Computed values

Q: What does SCAN give for hexagonal hafnium zirconium niobium nitride Hf2Zr3NbN6 (P-62m)?
A: The atomic volume is 11.6 Å3/atom.

Task: estimate the rev-vdW-DF2 result for tetragonal Ba5In intermetallic (P4/mmm) (+2.4% equibiaxial strain in (100), other strain components zero).
Answer: density of states within about 0.2 eV of the Fermi energy 1.479 states/eV per atom

Q: What does r²SCAN+rVV10 give for orthorhombic calcium nickel oxide Ca3Ni2O5 (Immm)?
A: The net magnetization is 0.00 μ_B/atom.

Q: What does DFT-PBEsol give for rhombohedral TiTaCN (R-3m)?
A: The calculated Eg is 0.00 eV.

Task: estimate the HSE12s result for trigonal GaSb3N3As (P3m1).
Answer: atomic volume 20.5 Å3/atom

Q: What does r²SCAN+D3(BJ) give for monoclinic SnPtS3Se (Cm)?
A: The lowest zone-center optical phonon frequency (negative if imaginary) is 93.63 cm^-1.

Task: estimate the DFT (LDA) result for monoclinic LaGaZn intermetallic (C2/m).
Answer: calculated Eg 0.00 eV

Q: What does optB88-vdW give for Sc2AuO2 (I4/mmm)?
A: The atomic volume is 14.8 Å3/atom.

Q: What does HISS give for trigonal iron silicide Fe2Si (P-3m1) (-0.5% equibiaxial strain in (0001))?
A: The calculated Eg is 0.00 eV.

Q: What does PET-MAD-S 1.6+D3(BJ) (machine-learned potential) give for triclinic HfS2Br2 (P-1)?
A: The Voigt–Reuss–Hill shear modulus is 13.21 GPa, the polycrystalline Young's modulus (Hill) is 33.00 GPa and the Hill-averaged Poisson ratio is 0.249.

Q: What does PET-OMat-S (machine-learned potential) give for orthorhombic Nb4VCr intermetallic (Amm2)?
A: The Voigt–Reuss–Hill shear modulus is 21.24 GPa, the polycrystalline Young's modulus (Hill) is 61.26 GPa, the largest normal-mode wavenumber at the simulation cell's Brillouin-zone center is 252.0 cm^-1, the ΔE_mix vs. Cmmm V5Cr and Cmmm Nb5Cr is 26.16 meV/atom, the Hill-averaged Poisson ratio is 0.442 and the speed of sound (longitudinal, polycrystalline) is 5.055 km/s.

Q: What does DFT-PBEsol give for trigonal InGeO3 (P-31m)?
A: The atomic volume is 14.6 Å3/atom.

Q: What does PET-OMAD-S (machine-learned potential) give for hexagonal niobium aluminum carbide Nb5AlC2 (P-6m2)?
A: The formation energy per atom is -0.43 eV atom⁻¹.

Task: estimate the DFT-r2SCAN result for Al6C3Te2S (C2).
Answer: crystal density 3.821 g/cm^3, mean NN distance 2.143 angstrom, cell parameter a 12.09 angstrom, b 5.054 angstrom, c-axis lattice parameter 7.478 angstrom and angle between the a and c axes of the conventional cell 112.6 degrees

Task: estimate the rVV10 result for trigonal hafnium tin selenide Hf2SnSe6 (P-3m1) (+1.5% equibiaxial strain in (0001), other strain components zero) (remark: without LO-TO splitting).
Answer: highest phonon wavenumber at q = 0 (without LO–TO splitting) 237 cm^-1

Q: What does DFT-r2SCAN give for tetragonal barium silver oxide BaAgO2 (P4/mmm)?
A: The atomic volume is 16.7 Å3/atom.

Task: estimate the optB88-vdW result for CaZn2Ga3 (P6/mmm).
Answer: calculated Eg 0.00 eV

Task: estimate the DFT-HSE06 result for tetragonal TaGeP (P4/nmm) (remark: without LO-TO splitting).
Answer: highest phonon wavenumber at q = 0 (without LO–TO splitting) 372 cm^-1

Task: estimate the DFT-HSE06 result for trigonal MgHfCu2Ga2 intermetallic (P-3m1).
Answer: density of states within about 0.2 eV of the Fermi energy 0.212 states/eV per atom

Task: estimate the r²SCAN-L result for orthorhombic NbAu3 intermetallic (Pmmn).
Answer: density of states within about 0.2 eV of the Fermi energy 0.368 states/eV per atom

Task: estimate the DFT-HSE06 result for tetragonal magnesium gold gallium sulfide Mg2AuGaS4 (I-42m).
Answer: calculated Eg 2.54 eV

Task: estimate the DFT-PBEsol result for trigonal strontium tin selenide Sr2SnSe3 (P-3m1) (remark: doubtful).
Answer: relative permittivity εr (electronic contribution, averaged over directions) 7.920 and directionally averaged long-wavelength refractive index 2.814

Q: What does PET-MAD-S 1.6 (machine-learned potential) give for tetragonal Hg2SnGeP4 (I-4)?
A: The formation energy per atom is -0.01 eV atom⁻¹.

Task: estimate the DFT (LDA) result for trigonal calcium indium selenide Ca2In2Se5 (P-3m1).
Answer: atomic volume 26.9 Å3/atom

Task: estimate the DFT-r2SCAN result for trigonal cesium yttrium tungsten oxide CsYW2O8 (P-3m1).
Answer: electron band mass 1.18 m₀

Task: estimate the DFT-PBEsol result for tetragonal BaAuIn3 intermetallic (I4mm).
Answer: formation energy per atom -0.52 eV atom⁻¹

Q: What does r²SCAN+rVV10 give for trigonal calcium scandium telluride CaSc2Te3 (P-3m1)?
A: The calculated Eg is 0.00 eV.

Task: estimate the DFT-PBEsol result for monoclinic ordered Si1.5Ge1.5N4 (Cc).
Answer: formation energy per atom -0.69 eV atom⁻¹

Q: What does DFT-PBEsol give for triclinic sodium lithium tin oxide Na3LiSn2O6 (P1) (remark: doubtful)?
A: The directionally averaged hole effective mass (harmonic mean) is 2.601 m₀.

Task: estimate the DFT-PBEsol result for triclinic nickel germanide Ni5Ge (P-1).
Answer: net magnetization 0.10 μ_B/atom

Task: estimate the DFT-r2SCAN result for TaTiMo2Si4 (Pm).
Answer: intrinsic resistivity at 300 K 59.8 μΩ cm

Q: What does DFT (LDA) give for Sr2SSe (R-3m) (remark: doubtful: it includes the strain energy of another functional's geometry)?
A: The total-energy difference E − E_P4/mmm is -8.80 meV/atom.